Within mBEEF, Al2LaPtGa in I4mm is found to have a N(E) within ~0.2 eV of EF of 0.474 states/eV per atom.
ScHfCu4 in P4/mmm (with the lattice vectors of ScHfAu4) was studied in SOGGA, where its calculated Eg equals 0.00 eV.
NbW2Si6 in C222 was studied in r2SCAN (remark: without LO-TO splitting), where its highest optical phonon frequency at Γ equals 430 cm⁻¹.
Within r2SCAN+SOC, yttrium monotelluride in P4/nmm is found to have a N(E) within ~0.2 eV of EF of 0.486 states/eV per atom and a mean magnitude of the group velocity on the Fermi surface of 5.581 10⁵ m/s.
Within PBEsol, ZrTi2GeO8 in Pmmm is found to have a maximum zone-centre vibrational frequency of the computational cell of 841.0 cm⁻¹.
Within N12, CaCd4Zn2 in I4/mmm is found to have a heat of formation of -0.10 eV per atom.
Rb2AgRhH6 in P-3m1 was studied in r2SCAN, where its cell length a equals 5.968 Å, its lattice parameter c equals 5.305 Å, its crystallographic density Dx equals 3.935 g/cm^3, its mean NN distance equals 1.993 Å, its minimum first-shell distance around H equals 1.673 Å and its maximum first-shell bond length around hydrogen equals 1.673 Å.
Li3AgCl4 in R3m (-1% biaxial strain in the (0001) plane) was studied in BLYP, where its volume per atom equals 24.2 Å^3/atom.